According to DFT-PBEsol, Al3 As6 Ga2 In1 in #156 has a formation enthalpy of -0.33 eV per atom.

At the r2SCAN+rVV10 level, Ag2 Pd1 Sn4 in #166 shows a formation enthalpy of -0.07 eV per atom.

At the DFT-PBEsol level, ordered Rb₁.₅K₀.₅S in #115 shows a formation enthalpy of -1.04 eV per atom.

At the DFT-PBEsol level, Ag1 Ca1 In1 Zn1 in #216 shows a formation enthalpy of -0.28 eV per atom.

At the rVV10 level, TaMo2S5Se in P3m1 shows a formation enthalpy of -0.96 eV per atom.

At the PBEsol+SOC level, As1 Ca1 Ru1 in #187 (remark: doubtful: it includes the strain energy of another functional's geometry) shows a formation enthalpy of -0.43 eV per atom.

At the DFT-PBEsol level, Au8 Cr1 in #139 shows a formation enthalpy of 0.04 eV per atom.

At the DFT (LDA) level, ordered Ga₀.₂₅Al₀.₇₅P₀.₂₅Sb₀.₇₅ in #160 shows a formation enthalpy of -0.20 eV per atom.